rev-vdW-DF2 on r2SCAN+rVV10 geometries run on a-TeO2, reaction Te-O + NH3 → Te-NH2 + H-O of one molecule with one Te-O bond, for one representative 1.99 Å Te–O bond, attacked Te coordinated by 4 O, leaving O by 2 Te, Te–O–Te angle 123° (remark: barely checked against measurements; a learned potential made the glass; probably about 0.2 eV too low, to judge by coupled cluster on molecules; the attacked bond doesn't fully break) finished: transition-state energy (relative to the free gas and the empty glass) = 1.75 eV
rev-vdW-DF2 on r2SCAN+rVV10 geometries run on amorphous GeSe2, reaction Se-Se + CH3OH → Se-OCH3 + H-Se of one molecule with one Se-Se bond, at one 2.35 Å bond picked as typical, with the attacked Se bonded to 1 Se and 1 Ge, and the leaving Se to 1 Se and 1 Ge at an angle of 100° to the bond (remark: barely checked against measurements; a learned potential made the glass; probably about 0.2 eV too low, to judge by coupled cluster on molecules; the highest of 2 saddles) finished: transition-state energy (relative to the free gas and the empty glass) = 1.71 eV, activation barrier (from the molecule's lowest state beside the bond) = 2.13 eV
r2SCAN+rVV10 run on amorphous SiO_x (x = 1.75) in a supercell of composition Si40O70, reaction Si-O + H2 → Si-H + H-O of one molecule with one Si-O bond, one representative reaction site, 1.63 Å bond, target Si linked to 3 O and 1 Si, leaving-group O linked to 2 Si at 144° to that bond (remark: barely checked against measurements; the glass is a bond-switching model; probably about 0.2 eV too low, to judge by coupled cluster on molecules) finished: transition-state energy (relative to the free gas and the empty glass) = 2.89 eV, activation barrier (from the molecule's lowest state beside the bond) = 3.03 eV
HSE06-D3(BJ)//r2SCAN+rVV10 run on α-cristobalite SiO2 cut along the (101) plane and hydroxylated to 4.9 Q³ Si–OH groups per nm², etch step (*NH)SiF(CH3)2 + HF(g) + NH3(g) → *NH2 + NH3(g) + SiF2(CH3)2(g) (HF breaking the last Si-N back bond, with NH3 as the proton's relay), simulation box with 1.63 nm² in-plane area (remark: r2SCAN+rVV10 missed its lab check on barriers; a higher saddle may lie on the way) finished: transition-state energy (relative to the separated reactants) = -0.86 eV, reverse barrier (from the adsorbed products) = 0.32 eV